Simulation summary

According to a collision-limit estimate on PBE0-D3(BJ), the gas-phase reaction SnH2I2 → SnHI2 + H (remark: not checked against measurements) has an upper-limit estimate of log10(k∞ / s⁻¹) at T = 200 °C of -13.1, an upper-limit estimate of log10(k∞ / s⁻¹) at T = 300 °C of -7.8 and an upper-limit estimate of log10(k∞ / s⁻¹) at T = 400 °C of -4.1.
According to a collision-limit estimate on ωB97M(2)//PBE0-D3(BJ), the gas-phase reaction W(NtBu)2H2 → W(NtBu)2H + H (remark: not checked against measurements) has an upper-limit estimate of log10(k∞ / s⁻¹) at T = 200 °C of -20.7, an upper-limit estimate of log10(k∞ / s⁻¹) at T = 300 °C of -14.1 and an upper-limit estimate of log10(k∞ / s⁻¹) at T = 400 °C of -9.5.
At the a collision-limit estimate on ωB97M(2)//PBE0-D3(BJ) level, the gas-phase reaction GaMe2Cl → GaMe2 + Cl (remark: not checked against measurements) shows an upper-limit estimate of log10(k∞ / s⁻¹) at T = 200 °C of -33.9, an upper-limit estimate of log10(k∞ / s⁻¹) at T = 300 °C of -25.1 and an upper-limit estimate of log10(k∞ / s⁻¹) at T = 400 °C of -18.9.
According to a collision-limit estimate on r²SCAN-D4//PBE0-D3(BJ), the gas-phase reaction Cu(hfac)(PH3) → Cu(hfac) + PH3 (hfac: hexafluoroacetylacetonato) (remark: not checked against measurements) has an upper-limit estimate of log10(k∞ / s⁻¹) at T = 200 °C of -2.8, an upper-limit estimate of log10(k∞ / s⁻¹) at T = 300 °C of 0.6 and an upper-limit estimate of log10(k∞ / s⁻¹) at T = 400 °C of 2.9.
According to a collision-limit estimate on ωB97M-V//PBE0-D3(BJ), the gas-phase reaction [Cu(iPr-amd)]2 → 2 Cu(iPr-amd) (iPr-amd: N,N'-diisopropylacetamidinato) (remark: not checked against measurements; the functionals disagree widely) has an upper-limit estimate of log10(k∞ / s⁻¹) at T = 200 °C of -21.2, an upper-limit estimate of log10(k∞ / s⁻¹) at T = 300 °C of -13.6 and an upper-limit estimate of log10(k∞ / s⁻¹) at T = 400 °C of -8.3.
According to a collision-limit estimate on ωB97M(2)//PBE0-D3(BJ), the gas-phase reaction InHEt2 → InHEt + Et (remark: not checked against measurements) has an upper-limit estimate of log10(k∞ / s⁻¹) at T = 200 °C of -7.7, an upper-limit estimate of log10(k∞ / s⁻¹) at T = 300 °C of -2.9 and an upper-limit estimate of log10(k∞ / s⁻¹) at T = 400 °C of 0.5.
According to a collision-limit estimate on ωB97M-V//PBE0-D3(BJ), the gas-phase reaction Zr(NMe2)3(StBu) → Zr(NMe2)3 + StBu (remark: not checked against measurements) has an upper-limit estimate of log10(k∞ / s⁻¹) at T = 200 °C of -22.6, an upper-limit estimate of log10(k∞ / s⁻¹) at T = 300 °C of -15.2 and an upper-limit estimate of log10(k∞ / s⁻¹) at T = 400 °C of -9.9.
At the a collision-limit estimate on ωB97M-V//PBE0-D3(BJ) level, the gas-phase reaction SiHMe(OEt)2 → SiHMe(OEt) + OEt (remark: not checked against measurements) shows an upper-limit estimate of log10(k∞ / s⁻¹) at T = 200 °C of -34.6, an upper-limit estimate of log10(k∞ / s⁻¹) at T = 300 °C of -24.9 and an upper-limit estimate of log10(k∞ / s⁻¹) at T = 400 °C of -18.2.
According to a collision-limit estimate on PBE0-D3(BJ), the gas-phase reaction TiCl3(dmae) → TiCl3 + dmae (dmae: 2-dimethylaminoethoxo) (remark: not checked against measurements) has an upper-limit estimate of log10(k∞ / s⁻¹) at T = 200 °C of -23.4, an upper-limit estimate of log10(k∞ / s⁻¹) at T = 300 °C of -15.7 and an upper-limit estimate of log10(k∞ / s⁻¹) at T = 400 °C of -10.4.
According to a collision-limit estimate on r²SCAN-D4//PBE0-D3(BJ), the gas-phase reaction InCl2(OCH2CF3) → InCl2 + OCH2CF3 (remark: not checked against measurements) has an upper-limit estimate of log10(k∞ / s⁻¹) at T = 200 °C of -11.4, an upper-limit estimate of log10(k∞ / s⁻¹) at T = 300 °C of -5.9 and an upper-limit estimate of log10(k∞ / s⁻¹) at T = 400 °C of -2.1.
According to a collision-limit estimate on CCSD(T)//PBE0-D3(BJ), the gas-phase reaction GaHCl2 → GaHCl + Cl (remark: not checked against measurements) has an upper-limit estimate of log10(k∞ / s⁻¹) at T = 200 °C of -29.7, an upper-limit estimate of log10(k∞ / s⁻¹) at T = 300 °C of -21.6 and an upper-limit estimate of log10(k∞ / s⁻¹) at T = 400 °C of -15.9.
At the a collision-limit estimate on ωB97M-V//PBE0-D3(BJ) level, the gas-phase reaction SiCl3(OtBu) → SiCl2(OtBu) + Cl (remark: not checked against measurements) shows an upper-limit estimate of log10(k∞ / s⁻¹) at T = 200 °C of -35.1, an upper-limit estimate of log10(k∞ / s⁻¹) at T = 300 °C of -26.0 and an upper-limit estimate of log10(k∞ / s⁻¹) at T = 400 °C of -19.6.